mBEEF predicts that Ta2CuPdAl2 (space group C2/m, monoclinic) has an electronic density of states near the Fermi level (within about 0.2 eV) of 0.634 states/eV per atom.
BEEF-vdW predicts that Y3Ru2In (space group P4/mmm, tetragonal) (-2% biaxial strain in the (110) plane) has an electronic density of states near the Fermi level (within about 0.2 eV) of 0.550 states/eV per atom, a strain energy E_s of 7.828 meV per atom and a mean in-plane stress (negative in compression) of -2.866 GPa.
HSE06 hybrid DFT gives HfMoSi (space group Fmmm, orthorhombic) an electronic density of states near the Fermi level (within about 0.2 eV) of 0.519 states/eV per atom.
r2SCAN+SOC predicts that MnRh4 (space group I4/m, tetragonal) (remark: not the ground state) has an electronic density of states near the Fermi level (within about 0.2 eV) of 0.988 states/eV per atom, a maximum atom-resolved spin moment of 3.801 μB and a maximum on-site orbital magnetic moment (absolute value) of 0.023 μB.
AM05 predicts that TiCrNiAl (space group F-43m) (+2.4% uniaxial strain along [001], other dimensions held) has an electronic density of states near the Fermi level (within about 0.2 eV) of 1.529 states/eV per atom, a ⟨v_F⟩ of 1.238 10⁵ m/s, a spin polarization ratio near the Fermi energy of -74.18 %, a maximum atom-resolved spin moment of 1.081 μB, a strain energy E_s of 4.321 meV per atom and a σ_uniaxial (tensile > 0) of 4.400 GPa.
AM05 predicts that TaRuAl (space group Cmcm) has an electronic density of states near the Fermi level (within about 0.2 eV) of 0.406 states/eV per atom.
HSE06 hybrid DFT gives HfNb2Si2C5 (space group R3m, rhombohedral) an electronic density of states near the Fermi level (within about 0.2 eV) of 0.279 states/eV per atom.
DFT (PBEsol) gives GaAlNAs (space group R3m, rhombohedral) (+2.4% shear strain between [0001] and [11-20]) an electronic density of states near the Fermi level (within about 0.2 eV) of 0.161 states/eV per atom, a ⟨v_F⟩ of 5.200 10⁵ m/s, a direction-averaged Drude plasma frequency of 2.967 eV, an orientation-averaged ρλ product of 32.37 10⁻¹⁶ Ω m², a strain energy E_s of 1.063 meV per atom and a τ of 0.889 GPa.